Simulation summary

Crystal	Space group	System	experimental value	Theory	Result
Fe3CoB4	C2221, orthorhombic	-	-	PBEsol	volumetric mass density 7.218 g/cm^3; average nearest-neighbour interatomic distance 1.949 Å; lattice parameter a 4.113 Å; lattice parameter b 14.70 Å; unit cell dimension c 4.106 Å
BaSrNiAsO6	F-43m, cubic	-	-	PBEsol	volumetric mass density 6.522 g/cm^3; average nearest-neighbour interatomic distance 2.069 Å; lattice parameter a 7.736 Å; ⟨dNN⟩ (As site, 6-fold coordination) 1.892 Å
LuZrNbAl	Pmm2, orthorhombic	-	-	PBE	volumetric mass density 7.546 g/cm^3; average nearest-neighbour interatomic distance 2.998 Å; lattice parameter a 3.172 Å; lattice parameter b 4.940 Å; unit cell dimension c 5.421 Å; ⟨dNN⟩ (Zr site, 12-fold coordination) 3.125 Å
ordered PtS0.25Se1.75	P3m1, trigonal	-	-	rev-vdW-DF2	volumetric mass density 9.334 g/cm^3; average nearest-neighbour interatomic distance 2.521 Å; lattice parameter a 3.760 Å; unit cell dimension c 19.83 Å; ⟨dNN⟩ (Pt site, 6-fold coordination) 2.524 Å
Ta6WGe7	C2/m, monoclinic	-	-	r2SCAN	volumetric mass density 12.01 g/cm^3; average nearest-neighbour interatomic distance 2.625 Å; lattice parameter a 12.10 Å; lattice parameter b 4.925 Å; unit cell dimension c 8.276 Å; cell angle beta (conventional cell) 94.13 deg
TaW2	I4/mmm, tetragonal	-	-	PBE	volumetric mass density 18.16 g/cm^3; average nearest-neighbour interatomic distance 2.768 Å; lattice parameter a 3.214 Å; unit cell dimension c 9.710 Å; ⟨dNN⟩ (W site, 10-fold coordination) 2.865 Å
Pb2Bi2Te5	R3m, rhombohedral	-	Pb2Bi2Te5 (Pb2Bi2Se5 type, P-3m1): density 8.1 g/cm³ (film, from lattice parameters, electron diffraction)	rev-vdW-DF2	volumetric mass density 7.642 g/cm^3; average nearest-neighbour interatomic distance 3.099 Å; lattice parameter a 4.462 Å; unit cell dimension c 55.58 Å; ⟨dNN⟩ (Pb site, 3-fold coordination) 3.067 Å
Pt4Ni4Ge3Sn5	Pm	-	-	PBEsol	volumetric mass density 11.05 g/cm^3; average nearest-neighbour interatomic distance 2.528 Å; lattice parameter a 5.262 Å; lattice parameter b 3.864 Å; unit cell dimension c 13.50 Å; cell angle beta (conventional cell) 90.13 deg
HfWSiPd	Pmmm, orthorhombic	-	-	PBE	volumetric mass density 12.78 g/cm^3; average nearest-neighbour interatomic distance 2.739 Å; lattice parameter a 3.477 Å; lattice parameter b 4.233 Å; unit cell dimension c 4.385 Å; ⟨dNN⟩ (Pd site, 14-fold coordination) 2.950 Å
VW4	Fmmm, orthorhombic	-	-	PBE	volumetric mass density 16.69 g/cm^3; average nearest-neighbour interatomic distance 2.690 Å; lattice parameter a 3.152 Å; lattice parameter b 4.497 Å; unit cell dimension c 22.07 Å; mean distance between the W site and its first-shell neighbors 2.848 Å
Fe2CoPt2	I4mm, tetragonal	-	-	PBEsol	volumetric mass density 14.49 g/cm^3; average nearest-neighbour interatomic distance 2.540 Å; lattice parameter a 2.717 Å; unit cell dimension c 17.41 Å; ⟨dNN⟩ (Pt site, 10-fold coordination) 2.661 Å
ZrGe2SiO8	Pmmm, orthorhombic	-	-	PBE	volumetric mass density 5.301 g/cm^3; average nearest-neighbour interatomic distance 1.885 Å; lattice parameter a 2.945 Å; lattice parameter b 6.394 Å; unit cell dimension c 6.531 Å; ⟨dNN⟩ (Zr site, 6-fold coordination) 2.055 Å
SiGe	I-4m2	-	-	PBE	volumetric mass density 4.846 g/cm^3; average nearest-neighbour interatomic distance 2.599 Å; lattice parameter a 5.013 Å; unit cell dimension c 2.747 Å; ⟨dNN⟩ (Ge site, 6-fold coordination) 2.648 Å
FeCo2Ni	P4mm, tetragonal	-	-	PBE	volumetric mass density 8.686 g/cm^3; average nearest-neighbour interatomic distance 2.476 Å; lattice parameter a 2.502 Å; unit cell dimension c 7.097 Å; ⟨dNN⟩ (Ni site, 12-fold coordination) 2.512 Å
rock-salt VO	Fm-3m	-1.5% biaxial strain in the (110) plane	unstrained VO (Fm-3m): density 5.758 g/cm³	PBEsol	volumetric mass density 6.089 g/cm^3; average nearest-neighbour interatomic distance 2.064 Å; smallest first-neighbour distance of vanadium 2.064 Å; largest V–ligand distance in the first coordination shell 2.106 Å; strain perpendicular to the (110) plane 2.272 %
CoCu3Al8	C2, monoclinic	-	-	PBE	volumetric mass density 4.415 g/cm^3; average nearest-neighbour interatomic distance 2.469 Å; lattice parameter a 7.623 Å; lattice parameter b 6.016 Å; unit cell dimension c 7.841 Å; cell angle beta (conventional cell) 103.1 deg